Task: estimate the AMSET without the carriers' screening of phonons (r2SCAN's bands fitted to HSE06's, with spin-orbit coupling) result for monoclinic ZrK<sub>2</sub>Te<sub>3</sub> (space group P2<sub>1</sub>/c).
Answer: relative contribution of polar optical phonons to electron scattering in the pure crystal at 600 K 93 %, ratio of the maximum n-type power factor along the best axis to the worst-axis power factor at the same carrier concentration (AMSET, 600 K) 164.4, maximum n-type power factor along the best axis at 600 K (AMSET) 16.3 μW/(cm K²), electrical conductivity at an electron concentration of 10¹⁹ cm⁻³ and 600 K (AMSET) 15 S/cm and μ<sub>e</sub> (n = 10¹⁹ cm⁻³, 600 K, AMSET) 10 cm² V⁻¹ s⁻¹